| crystal | symmetry | lab value | functional | result |
|---|---|---|---|---|
| Li4AlGa3O8 | P-3m1 | - | MACE-MPA-0 (machine-learned potential) | volume 11 Å³/atom |
| CuAu-ordered Ga2PAs | P-4m2 | GaP0.5As0.5 (alloy, F-43m): smallest direct gap = 2.04 eV (polycrystal, 1e+17 carriers per cm³, 300 K, electroreflectance) | HSE06 | calculated smallest direct gap 1.823 eV |